DFT (r2SCAN) run on AgAu (Pmma), 3 + 3 superlattice finished: mean distance from Au to its 12 nearest neighbours = 2.917 Å
DFT (PBEsol) run on monoclinic intermetallic CuAuAgIn (P21/m, #11), (2,2) superlattice finished: mean distance from Au to its 12 nearest neighbours = 2.891 Å, mean distance from Cu to its 12 nearest neighbours = 2.817 Å
DFT (r2SCAN) run on orthorhombic intermetallic Pt2Ag5Au5 (Pmma, #51), (2,2) superlattice finished: mean distance from Au to its 12 nearest neighbours = 2.899 Å
DFT (r2SCAN) run on orthorhombic intermetallic Ti2AgAu (Pmm2, #25), (1,1) superlattice finished: mean distance from Au to its 12 nearest neighbours = 2.883 Å